Simulation summary

| crystal | space group | case | theory | remark | result |
|---|---|---|---|---|---|
| ordered WSe0.5Te1.5 | P-6m2 | P3m1 atomic arrangement with 0% mixed pairs | rev-vdW-DF2 | - | volume 24.2 Å³ per atom |
| hcp Ta | P63/mmc | - | PBE+SOC | - | density of states within about 0.2 eV of the Fermi level 1.339 states/eV per atom; mean Fermi velocity 4.552 10⁵ m/s |
| Hf2N2O | C2/c | - | SevenNet-l3i5+D3(BJ) (machine-learned potential) | - | energy relative to the P2/c order -27.53 meV/atom |
| antifluorite dirubidium telluride | - | - | rev-vdW-DF2 | - | volume 51.6 Å³ per atom |
| Pd2MgNiO4 | C2/m | - | HSE06 | - | computed band gap 0.00 eV |
| wurtzite zinc monosulfide | P63mc | +1.5% [0001] uniaxial strain | rev-vdW-DF2 | - | uniaxial stress, positive in tension 1.550 GPa |
| In5GaN6 | Cm | - | PBE | - | mean distance from the N site to its 4 nearest neighbours 2.152 Å |
| zinc silicon nitride | R-3m | - | LDA | - | elastic constant C13 107.7 GPa; elastic constant C33 531.2 GPa; elastic constant C44 65.52 GPa; Poisson's ratio (Hill average) 0.288; longitudinal speed of sound in a polycrystal 8.519 km/s; transverse speed of sound in a polycrystal 4.652 km/s |
| ordered W0.25Mo0.75S1.5Se0.5 | Cm | at a pressure of 3 GPa | r²SCAN+D3(BJ) | - | lattice constant a 24.83 Å; lattice constant b 3.175 Å; lattice constant c 5.497 Å; density 6.458 g/cm³; mean distance to the nearest neighbour 2.411 Å; shortest distance from Mo to its first shell of neighbours 2.388 Å |
| Hf3Si3N8 | R3 | - | HSE06@PBE | - | computed band gap 4.02 eV |
| caesium silver antimony bromide | Fm-3m | same cell size and shape as Cs2AgSbI6 | LAK | - | mean electron effective mass 0.30 electron masses |
| HfSnGe2O8 | I-4 | +1.6% [001] uniaxial strain | PBEsol | - | volume 10.4 Å³ per atom |
| LiBiSn2O6 | P4/mmm | - | MACE-MPA-0 (machine-learned potential) | without LO-TO splitting | highest zone-center phonon frequency 749 cm⁻¹ |
| Hg2ZnS3 | C2 | - | PBE | - | volume 25.3 Å³ per atom |
| ordered YTa0.5Nb0.5O4 | C2 | (001) in-plane biaxial strain of +2%, no out-of-plane cell relaxation | PBEsol | doubtful | mean electron effective mass 3.36 electron masses |
| dinickel germanide | P63/mmc | at a pressure of 10 GPa | PBE | - | volume 11.4 Å³ per atom |